First-principles data

## GaSe, isolated sheet, under -0.8% of biaxial strain in its plane
LDA results
E_vac − E_CBM: 3.79 eV

## zinc-blende SnC [F-43m], (110) surface, 8.9 Å film, hydrogen-capped
PBEsol results
E_vac − E_CBM: 2.77 eV